compound; space group; system; theory; formation energy [eV]
NaYbS2; #166; H_i^{×}, 28-atom cell, from the pure elements; DFT-PBEsol; 1.86
ordered Al0.5In0.5GaO3; #146; O_i^{×}, 40-atom cell, from the pure elements; SevenNet-0+D3(BJ) (machine-learned potential); 2.04